Calculated properties

YCu₃O₄ in Pm3̄n, No. 223, neutral missing Cu atom, 32-atom cell, chemical potentials of the pure elements
functional: HSE06 hybrid DFT
remark: doubtful: it includes the strain energy of another functional's geometry
ΔEf: 0.20 eV

Ta₅AlSi₂ in I4/mcm, No. 140, neutral Ta-on-Al antisite defect, 32-atom cell, chemical potentials of the pure elements
functional: r2SCAN meta-GGA
ΔEf: 2.82 eV

Li₂SrSiO₄ in I4̄2m, No. 121, neutral O self-interstitial, 32-atom cell, chemical potentials of the pure elements
functional: r²SCAN-L
remark: doubtful: it includes the strain energy of another functional's geometry
ΔEf: 1.47 eV

CaGa4 in P-1, neutral Ga vacancy (site 2 of 2), 25-atom cell, Ga-rich
functional: r2SCAN meta-GGA
ΔEf: 0.94 eV